Computed values

| crystal | symmetry | theory | remark | magnetization M [μ_B/atom] |
|---|---|---|---|---|
| AcMgSi | P6$_3$/mmc, no. 194 | DFT-r2SCAN | - | 0.24 |
| Rb$_3$TlNb$_4$N$_8$ | P2$_1$2$_1$2$_1$, no. 19 | DFT-r2SCAN | - | 0.00 |
| LaB$_2$ | P6/mmm, no. 191 | DFT-PBE | - | 0.00 |
| Ni2Pt3Be3 | P4/mmm | DFT-PBE | - | 0.00 |
| Nb$_2$Mo$_3$O$_{14}$ | Cm, no. 8 | r2SCAN+rVV10 | - | 0.00 |
| Na3Dy5Cl18 | P3 | DFT-r2SCAN | 4f moments left out | 0.00 |
| Hg$_3$PCl$_3$ | P$\bar{3}$m1, no. 164 | r2SCAN+rVV10 | - | 0.00 |
| ZrPdAg | I4mm | DFT-r2SCAN | - | 0.00 |